Computed values

Crystal & Space group & Method & Result \\
\hline
Al1 Au2 Ba1 Zn1 & I4̄m2, tetragonal & r²SCAN & density of states at the Fermi level with spin-orbit coupling 0.45 per eV per atom \\
Au9 Bi2 Ca1 & P6₃/mmc, hexagonal & r²SCAN & density of states at the Fermi level with spin-orbit coupling 0.34 per eV per atom \\
Pd1 Pt4 Y1 & P6̄m2, hexagonal & r²SCAN & density of states at the Fermi level with spin-orbit coupling 0.70 per eV per atom \\
B2 Ru5 Ta2 V1 & P4/mbm, tetragonal & r²SCAN & density of states at the Fermi level with spin-orbit coupling 0.24 per eV per atom; cohesive energy with SOC 6.84 eV per atom \\